Compound, Space group, Functional, Result
MgRh2Y3, Ibam, r²SCAN, ρ × λ (worst axis) 38.3 ×10⁻¹⁶ Ω m²
AgBa2Ga4Sn3, P-4m2, r²SCAN, imaginary dielectric function ε2 (interband only) at 3 eV 17; imaginary dielectric function ε2 (interband only) at 5 eV 5.7
Zr2Se, P4/nmm, HSE06, largest absolute integrated magnetization in any Zr atomic sphere 0.32 Bohr magnetons
Bi2NiZr6, P-62m, r²SCAN, reflectivity (450 nm) 45 %; reflectivity (550 nm) 48 %; reflectivity (633 nm) 52 %; reflectivity (650 nm) 51 %
La2Au4InGe3, P-4m2, r²SCAN, Bader partial charge averaged over La sites 1.65 e; Bader partial charge averaged over Au sites -0.93 e; Bader partial charge averaged over In sites 0.47 e; Bader partial charge averaged over Ge sites -0.01 e
Al2Co3CuZr2, P3m1, r²SCAN, formation energy per atom -0.37 eV atom⁻¹
F6GaInNi, P312, r²SCAN+U, elastic modulus c11 85.6 GPa; elastic modulus c12 45.0 GPa; elastic modulus c13 27.4 GPa; elastic modulus c33 47.1 GPa; elastic modulus c44 10.4 GPa; elastic modulus c15 3.6 GPa
CoCr4MnS8, F-43m, r²SCAN, bandgap pressure coefficient αP -17.3 meV/GPa; theoretical derivative of the band gap with respect to ln V 1.57 eV; theoretical derivative of the smallest direct gap with respect to ln V 2.54 eV; logarithmic volume derivative of the magnetic moment 0.38; hydrostatic bulk modulus 90.7 GPa
Hf2SeZr, Cmcm, r²SCAN, reflectivity (450 nm) 48 %; reflectivity (550 nm) 55 %; reflectivity (633 nm) 56 %; reflectivity (650 nm) 57 %
Ca2CuIn, P4/mmm, r²SCAN, modulus of elasticity in shear 22.7 GPa; modulus of elasticity 57.1 GPa; Poisson ratio 0.26; crystal density 4.28 g/cc; hydrostatic bulk modulus 39.4 GPa; universal anisotropic index 1.1
C4Hf8N, R-3m, r²SCAN, imaginary dielectric function ε2 (interband only) at 0.5 eV 68; imaginary dielectric function ε2 (interband only) at 0.75 eV 37; imaginary dielectric function ε2 (interband only) at 1 eV 22; imaginary dielectric function ε2 (interband only) at 1.25 eV 17; imaginary dielectric function ε2 (interband only) at 1.5 eV 15; imaginary dielectric function ε2 (interband only) at 2 eV 15
B1 NY, -, r²SCAN + spin-orbit coupling, SOC-induced split-off energy of the valence band 0.055 eV; spin splitting of the valence band 0.00 meV; valence-band spin-splitting coefficient α 0.00 eV Å; SOC-induced conduction-band spin splitting 0.00 meV; spin-splitting coefficient αCB 0.00 eV Å